| Compound | Symmetry | Functional | Result |
|---|---|---|---|
| BaAg4Al | P-6m2 | r2SCAN | elastic stiffness C11 84.7 GPa; elastic stiffness C12 45.2 GPa; elastic stiffness C13 55.6 GPa; elastic stiffness C33 99.6 GPa; elastic stiffness C44 22.6 GPa |
| Pd6VZr | P4/mmm | r2SCAN | ⟨ε2^inter⟩ (800–2500 nm) 21 |
| AuTi2N MAX phase | - | r2SCAN | lightness (L*) 78; a* value -3; b* 1; CIELAB chroma C* 3 |
| C13H12Cl2FeN3O3 | P-1 | r2SCAN+rVV10 shifted to the HSE06 gap | threshold energy for direct absorption of 1 per micrometer 3.89 eV; calculated absorption threshold measured from the band-gap energy 0.58 eV; threshold energy for direct absorption of 10 per micrometer 4.34 eV; absorption coefficient at 589 nm from direct transitions 0.00 per μm; ideal solar cell efficiency for a 0.5 μm thick absorber with direct absorption only 0.5 % |